When a 2D form of HfSn3S7Se is calculated with HSE03, the calculated Eg (direct) is 1.279 eV.

We ran PBE on CuPt-ordered InGaSb2 (R3m) and found that its V/N is 33.3 Å³/atom.

We ran RPBE on orthorhombic IrAuGe2 (iridium gold germanide) (Pmn21, #31) (remark: doubtful: it includes the strain energy of another functional's geometry) and found that its formation enthalpy is -0.04 eV/atom.

We ran PET-OMat-S (machine-learned potential) on trigonal Ga3PAs2 (P3m1, #156) and found that its C44 is 35.97 GPa, its Poisson's ratio (Hill) is 0.237, its HV (empirical estimate) is 6.154 GPa, its polycrystalline longitudinal sound velocity is 4.996 km/s, its polycrystalline transverse sound velocity is 2.935 km/s and its θD from the mean sound velocity is 341.5 K.